HSE06 predicts that Pt-site Ti in L11 PtCu (No. 166) (1 in 16) has a density of states within about 0.4 eV of the Fermi level of 0.376 states/eV per atom. SevenNet-0 (machine-learned potential) predicts that the (010) face of Nb2NiAs (No. 11) (3.6 Å film) has a surface energy of 1.89 J/m². HSE06 gives the (11-20) face of Hf4InC2As (No. 187) (6.7 Å film) a calculated band gap of 0.00 eV. HSE06 predicts that P-site S (site 1 of 2) in SrP (No. 189) (1 in 18) has a calculated widest gap near the Fermi level of 0.676 eV and a calculated gap between filled and empty levels of 0.000 eV. PBEsol gives the (10-10) face of Nb3CN2 (No. 189) (17.8 Å film) a density of states within about 0.2 eV of the Fermi level of 0.496 states/eV per atom. TASK predicts that the (110) face of rocksalt SrS (No. 225) (6.3 Å film) has an ionization potential of 3.70 eV. PBEsol predicts that YAuSi (No. 187) (remark: doubtful: it relaxed to a cell whose proportions differ from the given one's by over 8%) has a density of states within about 0.4 eV of the Fermi level of 0.511 states/eV per atom. DD-r²SCANH gives S-site Te (site 2 of 3) in ordered WS1.5Se0.5 (No. 1) (1 in 18) a calculated widest gap near the Fermi level of 1.539 eV and a calculated gap between filled and empty levels of 1.539 eV. HSE06 gives Y-site Ir in B1 YN (1 in 16) a calculated widest gap near the Fermi level of 1.797 eV and a calculated gap between filled and empty levels of 1.797 eV. In the lab, undoped YN (Fm-3m) shows a band gap of 1.5 eV. PET-OMAD-S (machine-learned potential) gives NbPd2 (No. 69) a volume of 15.6 Å³ per atom. HSE06 predicts that YVGe (No. 129) has a net magnetic moment of 0.19 μB per atom. r²SCAN+D3(BJ) predicts that As substituting for S (site 2 of 3) in HfSnS3Te (P3m1) (1 in 12) has a density of states within about 0.4 eV of the Fermi level of 0.214 states/eV per atom.